Computed values

Y3Zn2Al3 in Cmcm, neutral Al-on-Y antisite (next to 5 Al, 6 Y and 4 Zn), 48-atom cell, from the pure elements
functional: DFT (PBEsol)
formation energy: 1.09 eV

double perovskite Cs2NaSbCl6 in Fm-3m
functional: DFT-LDA
theoretical widest gap near the Fermi level: 2.835 eV
theoretical gap between filled and empty levels: 2.835 eV

Lu2Ir2O7 in Fd-3m, neutral Lu-on-Ir antisite, 44-atom cell
functional: optPBE-vdW
density of states within about 0.4 eV of the Fermi level: 0.443 states/eV per atom

ordered GeSe0.25Te0.75 in Pm, monoclinic, neutral selenium-on-tellurium antisite defect (site 1 of 2), 32-atom supercell, referenced to the pure elements
functional: WC
remark: doubtful: it includes the strain energy of another functional's geometry
formation energy: -0.27 eV